Calculated properties

[MS2] Nb6GaGe in Pm-3 (remark: doubtful: it includes the strain energy of another functional's geometry): energy of mixing from Nb3Ge and Nb3Ga in the Pm-3n structure = -0.167 meV/atom